Simulation summary

LAK on r2SCAN geometries predicts that InGaZnO4 (R3m) doped with tantalum to 4.9×10²⁰ atoms/cm³ (4% of the gallium sites) (crystal with Ga and Zn in separate layers, periodic array of neutral dopants, at the undoped r2SCAN lattice, no spin-orbit coupling) (remark: not checked against measurements) has a dopant scattering potential for electrons (rms matrix element times cell volume, between states 0.50 Å⁻¹ apart and 0.80 eV from the band edge) of 31 eV Å³.
HSE06 on r2SCAN geometries gives cubic SrTiO3 (Pm-3m) doped with Nb on 6.25% of the Ti sites (1.0×10²¹ cm⁻³) (periodic array of neutral dopants, at the undoped r2SCAN lattice, no spin-orbit coupling) (remark: not checked against measurements; forms that distort the whole host were lower) a dopant scattering potential for electrons (rms matrix element times cell volume, between states 0.80 Å⁻¹ apart and 0.09 eV from the band edge) of 34 eV Å³.
HSE06 on r2SCAN geometries predicts that cubic ZnS (F-43m) doped with Cl on 6.25% of the S sites (1.6×10²¹ cm⁻³) (periodic array of neutral dopants, at the undoped r2SCAN lattice, no spin-orbit coupling) (remark: not checked against measurements) has a dopant scattering potential for electrons (rms matrix element times cell volume, between states 1.17 Å⁻¹ apart and 1.21 eV from the band edge) of 41 eV Å³.
TASK on r2SCAN geometries gives SiGe (F-43m) with O on 1.56% of the Si sites (3.7×10²⁰ cm⁻³) (ordered alloy, periodic array of neutral dopants, at the undoped r2SCAN lattice, site symmetry 3m, no spin-orbit coupling) (remark: not checked against measurements; another form is close in energy, and other methods may prefer it) a dopant scattering potential for electrons (rms matrix element times cell volume, between states 0.57 Å⁻¹ apart and 0.04 eV from the band edge) of 55 eV Å³.
TASK on r2SCAN geometries predicts that sulfur-doped SnO2 (P42/mnm) with [S_O] = 5.7×10²⁰ cm⁻³ (1.04% of that sublattice) (periodic array of neutral dopants, at the undoped r2SCAN lattice, site symmetry m, no spin-orbit coupling) (remark: not checked against measurements; another form is close in energy, and other methods may prefer it) has a dopant scattering potential for electrons (rms matrix element times cell volume, between states 0.57 Å⁻¹ apart and 1.07 eV from the band edge) of 28 eV Å³.
TASK on r2SCAN geometries predicts that diamond (Fd-3m structure) in which tin substitutes for 0.781% of the carbon atoms (1.4×10²¹ impurities per cubic centimeter) (periodic array of neutral dopants, at the undoped r2SCAN lattice, no spin-orbit coupling) (remark: not checked against measurements) has a dopant scattering potential for electrons (rms matrix element times cell volume, between states 0.88 Å⁻¹ apart and 0.00 eV from the band edge) of 12 eV Å³.
LAK on r2SCAN geometries predicts that Sc-substituted GaN (P63mc, Ga-site dopant fraction 2.78%, dopant concentration 1.2×10²¹ cm⁻³) (periodic array of neutral dopants, at the undoped r2SCAN lattice, no spin-orbit coupling) (remark: not checked against measurements) has a dopant scattering potential for electrons (rms matrix element times cell volume, between states 0.61 Å⁻¹ apart and 1.21 eV from the band edge) of 22 eV Å³.
TASK on r2SCAN geometries predicts that InAs:N (F-43m, [N] = 1.1×10²¹ cm⁻³, 6.25% of the As sublattice) (periodic array of neutral dopants, at the undoped r2SCAN+rVV10 lattice, no spin-orbit coupling) (remark: not checked against measurements) has a dopant scattering potential for electrons (rms matrix element times cell volume, between states 1.03 Å⁻¹ apart and 1.19 eV from the band edge) of 130 eV Å³.